Calculated properties

According to PET-OMat-S (machine-learned potential), Ti4AlSiC2 in P-6m2 has a second-order elastic constant C44 of 116.4 GPa, a Hill-averaged Poisson ratio of 0.195, a vL (polycrystal) of 8.464 km/s, a vt (polycrystal) of 5.209 km/s and an elastic Debye temperature θD of 719.0 K.
At the PET-OMAD-S (machine-learned potential) level, Sr4CaCd in P4/mmm shows a second-order elastic constant C44 of 13.07 GPa, a Hill-averaged Poisson ratio of 0.235, a vL (polycrystal) of 3.000 km/s, a vt (polycrystal) of 1.766 km/s and an elastic Debye temperature θD of 166.2 K.
According to SevenNet-0 (machine-learned potential), rhombohedral MgZrNi₂Sb₂ in R3m, #160 has a second-order elastic constant C44 of 34.36 GPa, a Hill-averaged Poisson ratio of 0.359, a vL (polycrystal) of 4.585 km/s, a vt (polycrystal) of 2.149 km/s and an elastic Debye temperature θD of 269.1 K.
At the SevenNet-0 (machine-learned potential) level, rhombohedral rhenium triboride in R3̄m, #166 (remark: doubtful: it relaxed to a cell whose proportions differ from the given one's by over 8%) shows a second-order elastic constant C44 of 125.0 GPa, a Hill-averaged Poisson ratio of 0.397, a vL (polycrystal) of 7.954 km/s, a vt (polycrystal) of 3.285 km/s and an elastic Debye temperature θD of 516.8 K.
At the PET-OMAD-S (machine-learned potential) level, tetragonal Ba₂ZrO₄ in I4/mmm, #139 (same cell size and shape as Ba₂AlO₄) shows a second-order elastic constant C44 of 24.47 GPa and a Hill-averaged Poisson ratio of 0.366.
At the MACE-MPA-0 (machine-learned potential) level, MgGdPd4In2 in R-3m shows a second-order elastic constant C44 of 19.14 GPa, a Hill-averaged Poisson ratio of 0.387, a vL (polycrystal) of 3.707 km/s, a vt (polycrystal) of 1.595 km/s and an elastic Debye temperature θD of 202.5 K.
According to PET-MAD-S 1.6 (machine-learned potential), rhombohedral caesium hexafluorobromate in R3̄m, #166 has a second-order elastic constant C44 of 2.52 GPa, a Hill-averaged Poisson ratio of 0.314, a vL (polycrystal) of 2.540 km/s, a vt (polycrystal) of 1.322 km/s and an elastic Debye temperature θD of 166.4 K.
At the PET-MAD-S 1.6 (machine-learned potential) level, LiAgPb2Te2F2 in P-4m2 shows a second-order elastic constant C44 of 8.63 GPa, a Hill-averaged Poisson ratio of 0.370, a vL (polycrystal) of 2.922 km/s, a vt (polycrystal) of 1.325 km/s and an elastic Debye temperature θD of 157.6 K.
At the SevenNet-l3i5 (machine-learned potential) level, tetragonal CaPt₂Al in P4/mmm, #123 shows a second-order elastic constant C44 of 45.70 GPa, a Hill-averaged Poisson ratio of 0.412, a vL (polycrystal) of 3.732 km/s, a vt (polycrystal) of 1.442 km/s and an elastic Debye temperature θD of 187.2 K.
At the PET-OMat-S (machine-learned potential) level, tetragonal TiCo₈ in I4/mmm, #139 shows a second-order elastic constant C44 of 116.1 GPa, a Hill-averaged Poisson ratio of 0.306, a vL (polycrystal) of 5.800 km/s, a vt (polycrystal) of 3.066 km/s and an elastic Debye temperature θD of 454.9 K.
According to PET-OMat-S (machine-learned potential), tetragonal UCu₂Si₂ in P4/nmm, #129 has a second-order elastic constant C44 of 62.02 GPa, a Hill-averaged Poisson ratio of 0.306, a vL (polycrystal) of 4.648 km/s, a vt (polycrystal) of 2.458 km/s and an elastic Debye temperature θD of 326.2 K.
According to MACE-MPA-0 (machine-learned potential), tetragonal LaScO in P4/nmm, #129 (same cell size and shape as LaAlO) has a second-order elastic constant C44 of 6.99 GPa, a Hill-averaged Poisson ratio of 0.347, a vL (polycrystal) of 3.537 km/s, a vt (polycrystal) of 1.714 km/s and an elastic Debye temperature θD of 204.1 K.